Calculated properties

crystal & symmetry & case & method & remark & result \\
\hline
orthorhombic Pca2₁ ZrO$_2$ with Ce on 6.25% of cation sites, the dopants ordered in consecutive neighbouring cation planes perpendicular to the polar phase's b axis & - & fully relaxed Zr$_{30}$Ce$_2$O$_{64}$ supercell & r2SCAN+rVV10 & - & mass density 6.102 g/cm^3; effective polar optical phonon frequency 297 cm⁻¹ \\
wurtzite Ga$_{0.75}$Sc$_{0.25}$N with 4.17% Y on the cation sublattice & - & cell and ions relaxed to zero stress, single Ga$_{34}$Sc$_{12}$Y$_2$N$_{48}$ SQS cell & r2SCAN+rVV10 & - & mass density 5.317 g/cm^3; effective polar phonon frequency (⊥ c) 534 cm⁻¹; effective polar-mode frequency along the c-axis 462 cm⁻¹ \\
Zn-Si co-doped wurtzite AlN with 16.7% Zn and 16.7% Si on the cation sites & - & (0001) film, -3% biaxial strain, one Al$_{32}$Zn$_8$Si$_8$N$_{48}$ SQS & r2SCAN+rVV10 & - & mass density 3.979 g/cm^3; effective polar phonon frequency (⊥ c) 688 cm⁻¹; effective polar-mode frequency along the c-axis 644 cm⁻¹ \\
tetragonal (P42/nmc) phase of Hf$_{0.5}$Zr$_{0.5}$O$_2$ doped with Sm on 6.25% of cation sites, with 1.56% of the O sites vacant for charge compensation & - & cell and ions relaxed to zero stress, single Hf$_{15}$Zr$_{15}$Sm$_2$O$_{63}$ SQS cell & r2SCAN+rVV10 & the tetragonal cell is distorted, and is tetragonal only on average & mass density 8.228 g/cm^3; effective polar optical phonon frequency 229 cm⁻¹ \\
t-phase ZrO$_2$ (space group P42/nmc) with 9.38 cation% Ti & - & cell and ions relaxed to zero stress, single Zr$_{29}$Ti$_3$O$_{64}$ SQS cell & r2SCAN+rVV10 & - & mass density 5.912 g/cm^3 \\
NiSi & Pnma & randomly located carbon interstitial defects (C_i), concentration of 6.2 per 100 lattice sites, starting from the MLIP-selected site & GGA-PBEsol & the interstitials may not be on their most stable site; many defects may have changed form on relaxing; a cell changed shape, which a film might not allow & ρ 5.93 g/cm^3; volumetric strain with respect to the ideal crystal with an equal number of sites (error bar of at least 0.5 percentage points) 4.4 % \\
monoclinic P21/c phase of Hf$_{0.75}$Zr$_{0.25}$O$_2$ with 4.69% uncompensated vacancies on the O sublattice & - & cell and ions relaxed to zero stress, single Hf$_{24}$Zr$_8$O$_{61}$ SQS cell & r2SCAN+rVV10 & - & mass density 9.086 g/cm^3; effective polar optical phonon frequency 354 cm⁻¹ \\
wurtzite Al0.67Sc0.33N with Ga on 16.7% of the cation sites & - & (0001) film at -1% biaxial strain, one quasi-random Al24Sc16Ga8N48 cell & r2SCAN+rVV10 & - & mass density 3.876 g/cm^3; effective polar phonon frequency (⊥ c) 603 cm⁻¹; effective polar-mode frequency along the c-axis 506 cm⁻¹ \\
w-GaN:(Be,O) with Be substituting 2.08% of cations and O substituting 2.08% of anions & - & cell and ions relaxed to zero stress, single Ga$_{47}$BeN$_{47}$O SQS cell & r2SCAN+rVV10 & - & mass density 6.094 g/cm^3; effective polar phonon frequency (⊥ c) 545 cm⁻¹; effective polar-mode frequency along the c-axis 531 cm⁻¹ \\
Cu & Fm-3m & randomly placed interstitial C atoms, 12.0 per 100 lattice sites & GGA-PBEsol & - & ρ 8.71 g/cm^3; volumetric strain with respect to the ideal crystal with an equal number of sites (error bar of at least 0.5 percentage points) 9.5 % \\
solid Zn(tmeda)(C3H9SeSi)2 (C3H9SeSi has SMILES C[Si](C)(C)[Se-]) & - & molecular solid, space group P21/c, 4 f.u. per primitive cell, ordered approximation to the disordered crystal & rev-vdW-DF2 & - & ρ 1.478 g/cm^3; unique-axis length 14.233 angstrom \\
monoclinic ZrO$_2$ (P21/c) alloyed with Y and Nb at 6.25% and 6.25% of the metal sites, respectively & - & cell and ions relaxed to zero stress, single Zr$_{28}$Y$_2$Nb$_2$O$_{64}$ SQS cell & r2SCAN+rVV10 & - & mass density 5.825 g/cm^3; effective polar optical phonon frequency 341 cm⁻¹ \\